According to r2SCAN, static, by perturbation theory, Ba4Ti3Si3O16 [No. 8] has a powder's static d of 3.84 pm/V and a static d for like polarisations in the best direction of 5.35 pm/V.